When ε-TiO (+3% biaxial strain parallel to (0001)) is calculated with PET-OMat-S (machine-learned potential) (remark: without LO-TO splitting), the highest phonon wavenumber at q = 0 (without LO–TO splitting) is 528 cm⁻¹.

We ran HISS+SOC on ordered Ga<sub>0.5</sub>Al<sub>0.5</sub>BSb<sub>2</sub> (Cm) and found that its average volume per atom is 22.7 Å³ per atom.

When ordered Mg<sub>0.8</sub>Zn<sub>0.2</sub>O (I4/m) is calculated with r2SCAN+D3(BJ), the heat of formation is -2.75 eV per atom.

We ran PBEsol on Ni<sub>2</sub>B (I4/mcm) (-1% biaxial strain parallel to (001)) and found that its minimum optical phonon frequency ω<sub>min</sub> at the Γ point (imaginary modes negative) is 155.2 cm⁻¹.

We ran r2SCAN on CdPb<sub>4</sub>S<sub>3</sub>Se<sub>2</sub> (I4mm) (+1.5% biaxial strain parallel to (110)) and found that its minimum optical phonon frequency ω<sub>min</sub> at the Γ point (imaginary modes negative) is -56.01 cm⁻¹.

When MgRh2CuB (P4/mmm) is calculated with HSE06, the minimum optical phonon frequency ω<sub>min</sub> at the Γ point (imaginary modes negative) is 83.00 cm⁻¹.

When Ti3O (Cmcm) is calculated with HSE06 (remark: without LO-TO splitting), the highest phonon wavenumber at q = 0 (without LO–TO splitting) is 566 cm⁻¹.

We ran r2SCAN on GeS<sub>2</sub> (Pna2<sub>1</sub>) and found that its highest Γ-point phonon frequency of the simulation cell is 419.7 cm⁻¹.

We ran PBEsol on HSE06 bands+SOC on SnSi<sub>5</sub> (I-4m2) and found that its hole mobility perpendicular to the c axis at 300 K is 4314 cm2/V·s and its μ<sub>p</sub> (⊥ stress, avg., 300 K) is 4314 cm2/V·s.

When CoFeSi<sub>2</sub> (P4/mmm) is calculated with PBEsol, the minimum optical phonon frequency ω<sub>min</sub> at the Γ point (imaginary modes negative) is 180.1 cm⁻¹.

We ran SCAN on Cs<sub>2</sub>SN<sub>2</sub> (R-3m) and found that its average volume per atom is 28.7 Å³ per atom.

We ran HSE06 on Cs<sub>2</sub>GeCl<sub>5</sub>Br (I4mm) (+1.6% axial strain along [110] at fixed cross-section) and found that its mean nearest-neighbour distance is 2.648 Å, its shortest Br nearest-neighbour distance is 2.486 Å and its maximum first-shell bond length around bromine is 2.486 Å.